First-principles data

Compound; Space group; System; Functional; Remark; Result
3C-SiC; F-43m; S on C's site, charge +2; DFT-PBEsol; -; S self-force constant (same in all directions) 18.6 eV/Å²
wurtzite gallium nitride; P6₃mc; sulfur-on-nitrogen substitution, charge +1; DFT-PBEsol; -; "on-site IFC of S (softest axis) 15.5 eV/Å²; on-site force constant of S along the intermediate principal axis 15.5 eV/Å²; on-site force constant of S along the stiffest direction 15.9 eV/Å²"
cubic aluminum arsenide; -; sulfur-on-arsenic substitution, charge +1; DFT-r2SCAN; -; S self-force constant (same in all directions) 7.0 eV/Å²
rutile germanium dioxide; P4₂/mnm; sulfur-on-oxygen substitution, neutral; DFT-PBEsol; -; "on-site IFC of S (softest axis) 6.2 eV/Å²; on-site force constant of S along the intermediate principal axis 24.1 eV/Å²; on-site force constant of S along the stiffest direction 38.4 eV/Å²"
ZnInGaO₄ (indium gallium zinc oxide); R3m; sulfur-on-oxygen substitution, ordered model, (1 Ga + 3 Zn)-coordinated O site, neutral; DFT-PBEsol; its small supercell probably lowers the symmetry; "on-site IFC of S (softest axis) 12.4 eV/Å²; on-site force constant of S along the intermediate principal axis 13.8 eV/Å²; on-site force constant of S along the stiffest direction 13.8 eV/Å²"
zinc blende gallium phosphide; F-43m; sulfur-on-phosphorus substitution, charge +1; DFT-r2SCAN; -; S self-force constant (same in all directions) 8.1 eV/Å²